First-principles data

1. Ba2HoSbO6 [Fm-3m]: r2SCAN+SOC (remark: not the ground state) magnetization M 0.4 μ_B/atom
2. PtPdF6 [#148], +0.5% uniaxial strain parallel to [0001]: r2SCAN density of states N(E) averaged over approximately E_F ± 0.2 eV 1.096 states/eV per atom
3. Ba2TiPdO6 [Fm-3m], on the lattice of Ba2ZrPdO6: r2SCAN mean nearest-neighbor separation 2.198 angstrom, ⟨d⟩ from the Ti site to its 6 NNs 2.015 angstrom
4. BaPt2Sn2 [I4/mmm]: r2SCAN min. optical phonon freq. at Γ (imag. as negative) -50.28 cm⁻¹